Crystal & Functional & Remark & Result \\
\hline
dissociation of cyclo[CH$_2$CH$_2$CH$_2$CH$_2$CH$_2$]* into cyclo[CH$_2$CH$_2$CH$_2$CH$_2$CH]* and H* on the Al-terminated (001) slab of θ-CuAl$_2$ & harmonic transition-state theory on rev-vdW-DF2 & this method missed its lab check on barriers & log10(k$_1$/s⁻¹), forward step, T = 200 °C -0.4; log10(k$_1$/s⁻¹), forward step, T = 300 °C 1.7; log10(k$_1$/s⁻¹), forward step, T = 400 °C 3.2; log10(k$_{rev}$/s⁻¹) at 300 °C, per site at unit coverages 3.9; log10 of the reactive uptake coefficient per gas-surface collision at T = 300 °C -10.5 \\
bond scission in cyclo[C(CH$_2$CH$_3$)(SiH)CHCHCHCH]* giving (EtCp)* and SiH* on the Ni-terminated (100) facet of δ-Ni$_2$Si (cell edges b < a < c) & harmonic transition-state theory on RPBE//rev-vdW-DF2 & - & log10(k$_1$/s⁻¹), forward step, T = 200 °C 7.1; log10(k$_1$/s⁻¹), forward step, T = 300 °C 8.3; log10(k$_1$/s⁻¹), forward step, T = 400 °C 9.1; log10(k$_{rev}$/s⁻¹) at 300 °C, per site at unit coverages 6.0 \\